First-principles data

| crystal | theory | remark | result |
|---|---|---|---|
| non-crystalline Te49Si33Se18 | r2SCAN with HSE06's shift | a learned potential made the glass; this method failed a lab check: Tauc gap, between like materials | calculated E_Tauc 1.35 eV |
| non-crystalline Y2O3–Sc2O3–SiO2–Al2O3 (28.7 mol% Y2O3, 23.8 mol% Sc2O3, 36.1 mol% SiO2, 11.5 mol% Al2O3) | HSE06 | a learned potential made the glass | calculated E_gap (incl. tail states) 5.46 eV |
| non-crystalline HfO2–Ta2O5 (67.5 mol% HfO2, 32.5 mol% Ta2O5) | r2SCAN | a learned potential made the glass | static dielectric constant 19.1 |
| non-crystalline Ta2O5–Al2O3–HfO2 (43 mol% Ta2O5, 32.5 mol% Al2O3, 24.6 mol% HfO2) | r2SCAN+rVV10 | a learned potential made the glass | mass per unit volume 6.749 g/cc; E-modulus 108 GPa; average number of nearest neighbors per cation 5.35; mean nearest-neighbour bond distance 1.938 angstrom; formation energy per atom -3.17 eV atom⁻¹ |
| non-crystalline Te69Ga15Si9Ge7 | r2SCAN+D3 | a learned potential made the glass | formation energy per atom -0.0713 eV atom⁻¹ |
| a-Co73B22Sc5 | r2SCAN | a learned potential made the glass | mass per unit volume 7.801 g/cc; average coordination number 12.0; mean nearest-neighbour bond distance 2.424 angstrom; formation energy per atom -0.0223 eV atom⁻¹ |
| non-crystalline Ta2O5–Nb2O5–Al2O3 (75 mol% Ta2O5, 15 mol% Nb2O5, 10 mol% Al2O3) | r2SCAN | a learned potential made the glass | static dielectric constant 18.9 |
| amorphous In43Ge30Zn27 oxide | r2SCAN | a learned potential made the glass | static dielectric constant 13.4 |
| amorphous Ge20Ga12Se68 | r2SCAN+D3 | a learned potential made the glass | formation energy per atom -0.283 eV atom⁻¹ |
| non-crystalline Si0.1C0.9 (density 3.299 g/cm³) | r2SCAN with HSE06's shift | a learned potential made the glass; this method failed a lab check: refractive index | optical constant n at 633 nm 2.884 |
| non-crystalline Se48As37In15 | r2SCAN with HSE06's shift | a learned potential made the glass | optical constant n at 1550 nm 3.104 |
| non-crystalline Ta2O5–Nb2O5–TiO2 (30.8 mol% Ta2O5, 23.1 mol% Nb2O5, 46.2 mol% TiO2) | r2SCAN with HSE06's shift | a learned potential made the glass | calculated E_Tauc 4.16 eV; optical constant n at 633 nm 2.219 |
| amorphous As50Ge10Se40 | r2SCAN+rVV10 | a learned potential made the glass | mass per unit volume 4.504 g/cc; E-modulus 19.0 GPa; average coordination number 2.71; mean nearest-neighbour bond distance 2.445 angstrom; formation energy per atom -0.0237 eV atom⁻¹ |
| amorphous Si44Ca40Al16 oxide | r2SCAN with HSE06's shift | a learned potential made the glass | calculated E_Tauc 6.42 eV; optical constant n at 633 nm 1.624 |
| amorphous Sb13Se87 | r2SCAN | a learned potential made the glass | static dielectric constant 13.0 |
| non-crystalline Si0.83Mg0.17O0.73N0.73 | r2SCAN with HSE06's shift | a learned potential made the glass | calculated E_Tauc 4.86 eV; optical constant n at 633 nm 1.769 |